{"compound": "Ni3CoGe4", "space_group": "Pm", "system": "neutral missing cobalt atom, 32-atom simulation cell, with respect to the elemental phases", "method": "PBEsol", "E_form [eV]": 1.15}